{"formula": "chalcopyrite ZnSnN2", "sg": "I-42d", "case": "at a pressure of 7.5 GPa", "xc": "r2SCAN meta-GGA", "lowest optical phonon at the zone centre (negative if imaginary) [cm⁻¹]": 139.5}